With ωB97X-D3(BJ), we obtain for gaseous TaCl4(NiPr2) (name: tetrachloro(diisopropylamido)tantalum) a Hirshfeld charge on Ta of 0.62 e, an algebraically smallest Hirshfeld charge of an individual chlorine atom of -0.22 e, a Hirshfeld charge of the most positive chlorine atom of -0.12 e and a HPA charge on N(iPr)₂ of 0.11 e.